{"formula": "AlN", "sg": "P6₃mc, no. 186", "case": "ordered Si-for-Al substitution (1 per 8 Al sites), wurtzite, charge-neutral Al₇SiN₈ supercell, space group P3m1, uniaxial tension along [0001], other stress components relaxed", "xc": "DFT (PBEsol)", "remark": "not checked against measurements; earlier instabilities weren't tested", "ideal tensile strength (first peak of the true stress) [GPa]": 31.1, "engineering tensile strain at the peak stress [%]": 13.1, "change in the ideal tensile strength from the pure host's [%]": -24.2}
{"formula": "Si", "sg": "Fd3̄m, no. 227", "case": "tensile loading in the [110] direction, uniaxial stress state", "xc": "DFT (PBEsol)", "remark": "the same calculation in r2SCAN missed its lab check", "ideal tensile strength (first peak of the true stress) [GPa]": 16.5}